Simulation summary

PBE0@PBE gives the (110) face of tetragonal CdMgTe2 [I-42d, no. 122] (film 9.1 angstroms in thickness) an ionisation energy of 6.43 eV.
SCAN gives the (0001) face of alpha-quartz silica (film 9.2 angstroms in thickness) an ionisation energy of 8.74 eV. When SiO2 (amorphous) is measured, the ionisation energy is 9.4 eV.
HSE06@PBE predicts that the (100) surface of GaPO4 [I-4] (7.4 Å film) has an ionisation energy of 9.93 eV.
LDA predicts that the (101) face of body-centered tetragonal carbon (6.5 Å slab, dangling bonds saturated with H) has an ionisation energy of 3.49 eV.